First-principles data

r2SCAN run on lithium tetraiodogallate (I-4), neutral gallium vacancy defect (VGa), vs. pure elements, 48 atoms/cell finished: formation energy = 3.92 eV
HISS run on Ta4WSe10, 2D sheet finished: density of electronic states g(E) within roughly 0.4 eV on either side of the Fermi level = 0.237 states/eV per atom
HSE12 run on LiZrPtGa (F-43m) finished: calculated lowest direct band-gap energy E_dir = 2.565 eV, mh* (harmonic average over directions) = 0.642 m_0
HSE06 run on Cr4AuGeC2 (P-6m2) finished: calculated VBM–CBM gap = 0.00 eV
optPBE-vdW run on MnRhCoSi (F-43m) finished: total magnetic moment per atom = 1.25 μB/atom
PBEsol run on InSb3Se6 (P21/m), (010) slab, 6.1 Å thick layer finished: E_vac − E_VBM = 4.67 eV
r2SCAN run on CrMo2CN2 (P-6m2), (11-20) slab, 8.5 Å thick layer finished: density of electronic states g(E) within roughly 0.2 eV on either side of the Fermi level = 0.463 states/eV per atom
rVV10 run on Zr5P2Se4 (C2/m), neutral zirconium vacancy defect (VZr) (site 2 of 3), cell size N_atoms = 33 finished: density of electronic states g(E) within roughly 0.4 eV on either side of the Fermi level = 0.416 states/eV per atom